{"compound": "barium stannate", "space_group": "I4/m", "system": "on the lattice of BaTiO3", "method": "LDA+U", "direction-averaged hole mass mh (harmonic mean) [mₑ]": 2.977}